Task: estimate the PBEsol+DMFT result for a (0001)-oriented surface of trigonal Y-Co compound Y3Co2 (space group P-3m1) (11.6 Å thick film).
Answer: max. long-lived d moment (PM state) 0.114 Bohr magnetons, max. instantaneous d moment 1.416 Bohr magnetons and mass enhancement factor 1.124

Task: estimate the PBEsol+DMFT result for Fe replacing Mn in kieserite-type H2MnSeO5 (substituted fraction x = 1/4) (remark: not the ground state).
Answer: max. long-lived d moment (PM state) 4.846 Bohr magnetons and max. instantaneous d moment 4.862 Bohr magnetons

Task: estimate the PBEsol+DMFT result for P substituting for B in AlB2-type CrB2 (space group P6/mmm) (6.25% P).
Answer: max. long-lived d moment (PM state) 1.310 Bohr magnetons and max. instantaneous d moment 2.282 Bohr magnetons

Q: What does PBEsol+DMFT give for tetragonal Hf-Fe-Ir compound Hf4FeIr3 (space group I4/mmm)?
A: The max. long-lived d moment (PM state) is 1.514 Bohr magnetons and the max. instantaneous d moment is 2.089 Bohr magnetons.